{"compound": "Th3Bi2N2", "space_group": "I4/mmm", "method": "DFT (r2SCAN)", "mass density [g/cc]": 10.57, "formation energy with respect to competing phases [meV per atom]": 73, "E_coh [eV atom⁻¹]": 5.98, "D(E_F) [per eV per atom]": 0.31}
{"compound": "orthorhombic Ti4In2C", "space_group": "Pnnm, No. 58", "method": "DFT (r2SCAN)", "enthalpy of formation [eV atom⁻¹]": -0.43}